{"formula": "AlIn4P2Sb3", "sg": "P1", "case": "neutral hydrogen in an interstitial position (H_i), supercell size: 30 atoms, reference: pure elements", "xc": "rev-vdW-DF2", "remark": "doubtful: it includes the strain energy of another functional's geometry", "E_f [eV]": 0.8}
{"formula": "Hg2STe", "sg": "I-42d", "case": "substitutional selenium on the sulfur site (Se_S), on 1 of 8 sublattice sites", "xc": "PBEsol", "calculated ε(lowest unoccupied) − ε(highest occupied) [eV]": 0.000}